Within PBE, hexagonal molybdenum phosphide is found to have a formation energy of -0.68 eV per atom.

In3Al3Sb3PAs2 (Cm) was studied in PBE, where its formation energy equals -0.22 eV per atom.

Within HSE06, a (110) slab of chalcopyrite copper gallium diselenide (6.0 Å thick layer) is found to have a computed band gap of 1.66 eV. In the lab, bulk CuGaSe2 (chalcopyrite, I-42d) shows a band gap of 1.68 eV.

Substitutional Cd on the In site in chalcopyrite silver indium selenide (I-42d) (1 out of 8) was studied in LDA (remark: doubtful: it includes the strain energy of another functional's geometry), where its substitution energy equals 0.69 eV.